Calculated properties

r2SCAN meta-GGA predicts that Sr3Sn2S7 in Pbam has a shortest Sn–S bond length of 2.40 Å and a shortest Sr–S bond length of 3.01 Å.
r2SCAN meta-GGA predicts that CsBiUO6 in Imma has a shortest U–O bond length of 2.05 Å, a shortest Bi–O bond length of 2.08 Å and a shortest Cs–O bond length of 3.20 Å.
r2SCAN+rVV10 gives C17H13CuIN3S in No. 2 a shortest N–H bond length of 1.03 Å, a shortest H–C bond length of 1.08 Å, a shortest N–C bond length of 1.33 Å, a nearest-neighbour C–C distance of 1.36 Å, a shortest C–S bond length of 1.71 Å and a shortest N–Cu bond length of 2.05 Å.
r2SCAN meta-GGA gives La2MgPt2Zn3 in Cm a shortest Pt–Zn bond length of 2.65 Å, a shortest Mg–Pt bond length of 2.71 Å and a shortest La–Pt bond length of 2.87 Å.
r2SCAN meta-GGA predicts that Mg2KCl5 in No. 63 has a shortest Mg–Cl bond length of 2.43 Å and a shortest K–Cl bond length of 3.09 Å.
r2SCAN+U gives TiCu3Cl2F6 in No. 2 a shortest Ti–F bond length of 1.82 Å, a shortest Cu–F bond length of 1.91 Å and a shortest Cu–Cl bond length of 2.17 Å.
r2SCAN meta-GGA gives La2RuRh3 in P63/mmc a shortest Ru–Rh bond length of 2.69 Å and a shortest La–Rh bond length of 3.15 Å.
r2SCAN meta-GGA predicts that NaClF2 in No. 166 has a shortest Cl–F bond length of 1.88 Å and a shortest Na–F bond length of 2.34 Å.
r2SCAN+rVV10 predicts that KHoIn2I6 in R3 has a shortest Ho–I bond length of 2.99 Å, a shortest K–I bond length of 3.38 Å and a shortest In–I bond length of 3.43 Å.
r2SCAN meta-GGA gives AlCoVTi in No. 216 a shortest Co–Al bond length of 2.60 Å, a shortest Ti–V bond length of 2.60 Å and a shortest V–Al bond length of 2.60 Å.
r2SCAN meta-GGA predicts that VHfCAs in No. 164 has a shortest V–C bond length of 2.13 Å, a shortest Hf–C bond length of 2.27 Å and a shortest V–As bond length of 2.53 Å.
r2SCAN meta-GGA predicts that Sc4Ni2RuIn in R-3m has a shortest Sc–Ru bond length of 2.64 Å, a shortest Sc–Ni bond length of 2.70 Å and a shortest Sc–In bond length of 2.91 Å.
r2SCAN meta-GGA predicts that CaNi6In6 in Immm has a nearest-neighbour Ni–Ni distance of 2.63 Å, a shortest Ni–In bond length of 2.67 Å and a shortest Ca–In bond length of 2.92 Å.
r2SCAN meta-GGA gives Ti3CuNa3S8 in No. 166 a shortest Ti–S bond length of 2.43 Å, a shortest Cu–S bond length of 2.48 Å and a shortest Na–S bond length of 2.79 Å.
r2SCAN meta-GGA predicts that Ag7TaS6 in Cm has a shortest Ta–S bond length of 2.28 Å and a shortest Ag–S bond length of 2.47 Å.
r2SCAN meta-GGA gives HoHP4O12 in No. 14 a shortest H–O bond length of 1.01 Å, a shortest P–O bond length of 1.48 Å and a shortest Ho–O bond length of 2.24 Å.
r2SCAN+U predicts that IrNiLiO4 in No. 74 has a shortest Ir–O bond length of 1.92 Å, a shortest Li–O bond length of 1.99 Å and a shortest Ni–O bond length of 2.02 Å.
r2SCAN+rVV10 predicts that Cs2N3I in No. 127 has a nearest-neighbour N–N distance of 1.18 Å, a shortest Cs–N bond length of 3.24 Å and a shortest Cs–I bond length of 3.90 Å.
r2SCAN meta-GGA gives HfPuK2S4 in No. 10 a shortest Hf–S bond length of 2.58 Å, a shortest Pu–S bond length of 2.80 Å and a shortest K–S bond length of 3.08 Å.
r2SCAN+rVV10 predicts that C12H10Cl2N2Zn in No. 2 has a shortest H–C bond length of 1.08 Å, a shortest N–C bond length of 1.29 Å, a shortest N–Zn bond length of 2.04 Å and a shortest Zn–Cl bond length of 2.19 Å.
r2SCAN meta-GGA gives MnAgLa2Se5 in No. 63 a shortest Mn–Se bond length of 2.49 Å, a shortest Ag–Se bond length of 2.60 Å and a shortest La–Se bond length of 3.08 Å.
r2SCAN+U predicts that MgMn6(PO4)6 in P1 has a shortest P–O bond length of 1.49 Å, a shortest Mn–O bond length of 1.86 Å and a shortest Mg–O bond length of 2.07 Å.
r2SCAN meta-GGA gives ReY3B7 in No. 63 a nearest-neighbour B–B distance of 1.75 Å, a shortest Re–B bond length of 2.33 Å and a shortest Y–B bond length of 2.65 Å.
r2SCAN meta-GGA gives ZnPtSb in No. 216 a shortest Pt–Sb bond length of 2.68 Å and a shortest Pt–Zn bond length of 2.68 Å.